Simulation summary

altaite (lead telluride), lead-site titanium, substitution level 1/16 by r²SCAN (remark: doubtful: the run may have ended in a false, metastable or unconverged electronic or spin state) → substitutional energy 0.58 eV
ScTiPd6 [P4/mmm], neutral Pd vacancy (next to 8 Pd and 4 Ti), 32-atom cell, from the pure elements by r²SCAN → defect formation energy 1.96 eV
NiAgCu2Al6 [Cm], neutral aluminum vacancy (site 5 of 6), 30-atom supercell, elemental reference states by r²SCAN+rVV10 → defect formation energy 0.86 eV
V2GaC (11-20) surface [R3m], slab thickness = 4.3 Å by r²SCAN → computed electronic band gap 0.00 eV